Simulation summary

According to r2SCAN, MnGe3Te4 in R3m has a magnetization M of 0.0 μB per atom.

At the r2SCAN+rVV10 level, Sc4ZrRe2C7 in Cmmm shows a magnetization M of 0.0 μB per atom.